Simulation summary

* tetragonal Na2LiPSe4 (space group I-4): HSE06 unit-cell edge length a 7.146 Å, cell length c 7.835 Å, mass density 3.319 g/cm³, nearest-neighbor distance averaged over all atoms 2.466 Å, minimum interatomic distance 2.209 Å